First-principles data

| formula | space group | system | theory | result |
|---|---|---|---|---|
| hcp Fe | P6₃/mmc, No. 194 | Be substitutional (Be_Fe), 1/36 substitution | r²SCAN | a-axis length 2.520 Å; unit-cell edge length c 4.367 Å; average distance from the dopant site to its 12 nearest neighbors 2.525 Å; relative variation of the volume per atom 21.76 % |
| Co₃Ni₄Cu | P2/m, No. 10 | neutral Ni antisite on the Co site (Ni_Co) (site 1 of 2), calculated in a cell of 32 atoms | HSE06 | DOS near E_F (about ±0.4 eV) 0.259 states/eV per atom; spin polarization around the Fermi energy -20.56 %; total spin moment m_s of the cell 34.7 μB; largest on-site spin moment 2.197 μB |
| Sr2Cu | I4/mcm | (101) surface, 12.9 Å film | rev-vdW-DF2 | work function Φ 2.56 eV |
| Ti₄CoCu₃(100) | I4mm, No. 107 | t_film = 4.3 Å | r2SCAN+rVV10 | calculated E_g 0.00 eV |